Computed values

| Formula | Case | Functional | Remark | Initial-state O 1s binding energy relative to the average for oxygen in the defect-free film [eV] | Initial-state O 1s core-level binding energy shift relative to the same atom in the defect-free structure [eV] |
|---|---|---|---|---|---|
| amorphous-phase InGaZnO₄ | O atom (neighbours Ga at 1.84 Å (which has 4 O), In at 2.12 Å (5 O), In at 2.16 Å (5 O); 3.27 Å from the defect) at an O vacancy holding one H (charge -1; as H on metal; the missing O was bonded to 3 In and 1 Ga; nearest metals Ga at 1.5 Å, Zn at 1.9 Å, Ga at 2.2 Å, Zn at 3.2 Å and Ga at 3.3 Å) | DFT-r2SCAN | not checked against measurements; a learned potential made the glass; metals trap two of the electrons, and in HSE06 such forms are almost never as stable as charge +1; without the cell's charged background, about 0.2 eV higher per unit of positive charge; with the core hole its sign may differ | -0.01 | -0.47 |